{"formula": "trigonal Ni3Sn2Ir4Te6", "sg": "P-3m1", "xc": "r2SCAN+rVV10", "shear elastic modulus [GPa]": 41, "modulus of elasticity [GPa]": 110}